When a Co atom (bonded to 4 C and Co, and to Ru and Al of the surface) of intact adsorbed dicobalt hexacarbonyl tert-butylacetylene on bare RuAl(110) (coverage 1.00 per nm²) is calculated with r2SCAN+rVV10 (remark: partly dissociated, with a bond stretched by over 18%; at best metastable, as a reacted form is lower), the Co-C bond length (min) is 1.74 Å, the longest Co–C bond is 2.19 Å, the Co–Co bond length is 2.60 Å, the adsorbate–surface Co–Ru bond length is 2.53 Å, the adsorbate–surface Co–Al bond length is 2.56 Å and the perpendicular height above the outermost heavy atom of the adsorbate-free substrate is 2.2 Å. When a Co atom (in C11H10Co2O5; bonded to 4 C and Co, and to 2 Mo of the surface) of the adsorbed product of the step CCTBA → CO* + C11H10Co2O5* (CCTBA dissociates at its Co-C bond) on clean Mo(110) surface (coverage 0.89 × 10¹⁴ cm⁻²) is calculated with r2SCAN+rVV10 (remark: the product may have lower forms), the Co-C bond length (min) is 1.88 Å, the longest Co–C bond is 1.93 Å, the Co–Co bond length is 2.54 Å, the shortest adsorbate–surface Co–Mo distance is 2.46 Å, the max. Co-Mo bond length (adsorbate-substrate) is 2.73 Å and the perpendicular height above the outermost heavy atom of the adsorbate-free substrate is 2.0 Å.